Calculated properties

| compound | space group | case | theory | remark | result | measured |
|---|---|---|---|---|---|---|
| CsRb2NbSe3Te | Cm, #8 | uniaxial strain ∥ [010]: +3%, transverse dimensions constant | MS0 | - | strain energy E_s 1.952 meV per atom; uniaxial stress (+ tensile, − compressive) 0.566 GPa | - |
| Hg2AuCu | P4/mmm, #123 | - | HSE | doubtful: the cell and its end members may not have kept one structure | E_mix (ref. Au3Cu and Hg3Cu, both Pm-3m) -26.72 meV per atom | - |
| VPbO2 | R-3m, #166 | ε_[1-100] = +2%, uniaxial | CHGNet 0.3.0 (machine-learned potential) | - | strain energy E_s -0.212 meV per atom; uniaxial stress (+ tensile, − compressive) 0.602 GPa | - |
| Sc2CF2 | P-3m1, #164 | - | GGA-PBEsol | - | elastic stiffness c33 20.43 GPa; elastic stiffness c44 27.86 GPa; Poisson's ratio (Hill) 0.174; longitudinal sound speed in the polycrystalline material 5.481 km s⁻¹; transverse acoustic velocity v_T in polycrystalline form 3.444 km s⁻¹; elastic Debye temperature θ_D 482.5 K | - |
| Pd2Au | I4/mmm | - | r²SCAN+SOC | - | D(E) averaged from about 0.2 eV below to about 0.2 eV above E_F 1.173 states/eV per atom; mean Fermi speed 3.196 10⁵ m/s | - |
| RbAgGe2 | P4/mmm, #123 | - | r²SCAN | - | crystal density 2.902 g/cm^3; mean NN distance 2.651 angstrom; cell length a 5.255 angstrom; unit-cell parameter c 7.017 angstrom; Ge-site bond distance averaged over the first neighbor shell 2.151 angstrom | - |
| Cu2Te2S | C2/m, #12 | ε_biax = +1.5% in the (001) plane | GGA-PBEsol | - | average volume per atom 22.0 Å^3/atom | - |
| Ti2Rh | I4/mmm, #139 | - | r²SCAN | - | cell length a 3.050 angstrom; unit-cell parameter c 9.808 angstrom; crystal density 7.232 g/cm^3; mean NN distance 2.676 angstrom; distance from rhodium to the closest atom in its first coordination shell 2.676 angstrom; d_max from Rh to its first coordination shell 2.676 angstrom | a = 3.078, c = 9.882 Å (MoSi2 type); Ti2Rh (phase not stated): density = 6.76 g/cm³ |